First-principles data

Nb4N3 in I4/mmm, interstitial F, most stable site, F takes a site of N and pushes that atom out, F next to 6 Nb and 6 N, host N displaced off the lattice sites by r2SCAN => shortest F-Nb distance 2.35 Å, shortest F-N distance 2.93 Å, distance of F from the nearest ideal N site (a vacated one) 0.11 Å